Computed values

When the gas-phase reaction InF2Cl → InFCl + F is calculated with r2SCAN-D4//PBE0-D3(BJ) (remark: not checked against measurements), the ΔH$_{diss}$(298 K) of the bond is 425.6 kJ mol⁻¹. We ran ωB97M(2)//PBE0-D3(BJ) on the gas-phase reaction BaMe2 → BaMe + Me (remark: not checked against measurements) and found that its ΔH$_{diss}$(298 K) of the bond is 190.2 kJ mol⁻¹. We ran r2SCAN-D4//PBE0-D3(BJ) on the gas-phase reaction Si(vinyl)(OMe)3 → Si(OMe)3 + vinyl (remark: not checked against measurements) and found that its ΔH$_{diss}$(298 K) of the bond is 402.2 kJ mol⁻¹. We ran r2SCAN-D4//PBE0-D3(BJ) on the gas-phase reaction Ge(NMe2)(OH)3 → Ge(OH)3 + NMe2 (remark: not checked against measurements) and found that its ΔH$_{diss}$(298 K) of the bond is 282.9 kJ mol⁻¹. We ran ωB97M-V//PBE0-D3(BJ) on the gas-phase reaction Ta(NEt)I3 → Ta(NEt)I2 + I and found that its ΔH$_{diss}$(298 K) of the bond is 313.0 kJ mol⁻¹, its Gibbs free energy of reaction at 298 K and 1 bar is 267 kJ mol⁻¹, its Gibbs free energy of reaction at 500 K and 1 bar is 234 kJ mol⁻¹ and its Gibbs free energy of reaction at 700 K and 1 bar is 201 kJ mol⁻¹. When the gas-phase reaction Cu(hfac) → Cu + hfac (hfac: hexafluoroacetylacetonato) is calculated with PBE0-D3(BJ) (remark: not checked against measurements), the ΔH$_{diss}$(298 K) of the bond is 353.4 kJ mol⁻¹ and the ΔrS(298 K, 1 bar) is 153 J/(mol K). When the gas-phase reaction HfI → Hf + I is calculated with r2SCAN-D4//PBE0-D3(BJ) (remark: not checked against measurements; spin-orbit coupling is treated only roughly; the program warned about an electronic state), the ΔH$_{diss}$(298 K) of the bond is 311.7 kJ mol⁻¹. When the gas-phase reaction SiMe2F2 → SiMe2F + F is calculated with PBE0-D3(BJ), the ΔH$_{diss}$(298 K) of the bond is 654.3 kJ mol⁻¹ and the ΔrS(298 K, 1 bar) is 151 J/(mol K). We ran PBE0-D3(BJ) on the gas-phase reaction Fe(triaz)3 → Fe(triaz)2 + triaz (triaz: 1,3-diisopropyltriazenido) (remark: not checked against measurements; the functionals disagree widely; a ground state's spin is unsure) and found that its ΔH$_{diss}$(298 K) of the bond is 157.2 kJ mol⁻¹ and its ΔrS(298 K, 1 bar) is 309 J/(mol K). We ran r2SCAN-D4//PBE0-D3(BJ) on the gas-phase reaction Te(NH2)2 → Te(NH2) + NH2 (remark: not checked against measurements) and found that its ΔH$_{diss}$(298 K) of the bond is 215.4 kJ mol⁻¹. We ran r2SCAN-D4//PBE0-D3(BJ) on the gas-phase reaction SeH(OH) → SeH + OH (remark: not checked against measurements) and found that its ΔH$_{diss}$(298 K) of the bond is 249.3 kJ mol⁻¹. We ran r2SCAN-D4//PBE0-D3(BJ) on the gas-phase reaction Cr(iPr-amd)3 → Cr(iPr-amd)2 + iPr-amd (iPr-amd: N,N'-diisopropylacetamidinato) (remark: not checked against measurements) and found that its ΔH$_{diss}$(298 K) of the bond is 309.1 kJ mol⁻¹. We ran PBE0-D3(BJ) on the gas-phase reaction GeF3Cl → GeF2Cl + F and found that its ΔH$_{diss}$(298 K) of the bond is 493.5 kJ mol⁻¹ and its ΔrS(298 K, 1 bar) is 154 J/(mol K). We ran ωB97M-V//PBE0-D3(BJ) on the gas-phase reaction Cr(CO)5(PH3) → Cr(CO)4(PH3) + CO (remark: this method missed its lab check) and found that its ΔH$_{diss}$(298 K) of the bond is 163.1 kJ mol⁻¹, its Gibbs free energy of reaction at 298 K and 1 bar is 112 kJ mol⁻¹, its Gibbs free energy of reaction at 500 K and 1 bar is 76 kJ mol⁻¹ and its Gibbs free energy of reaction at 700 K and 1 bar is 40 kJ mol⁻¹. When the gas-phase reaction Cr(CO)5(PH3) → Cr(CO)5 + PH3 is calculated with ωB97M(2)//PBE0-D3(BJ) (remark: this method missed its lab check), the ΔH$_{diss}$(298 K) of the bond is 169.7 kJ mol⁻¹. When the gas-phase reaction SnF4(PH3) → SnF4 + PH3 is calculated with PBE0-D3(BJ) (remark: not checked against measurements), the ΔH$_{diss}$(298 K) of the bond is 58.4 kJ mol⁻¹ and the ΔrS(298 K, 1 bar) is 129 J/(mol K).